Q: What does r2SCAN meta-GGA give for a regular Si-Si bond with added H and Cl near the interface of SiO2 on Si0.75Ge0.25(001) strained to Si (depth in Si$_{0.75}$Ge$_{0.25}$ = 1.6 Å, relative to interface 1) (remark: one site in one model; shallow levels aren't counted)?
A: The q (E$_{VBM}$ ≤ E$_{F}$ ≤ E$_{CBM}$, Si$_{0.75}$Ge$_{0.25}$) is 0.00 e.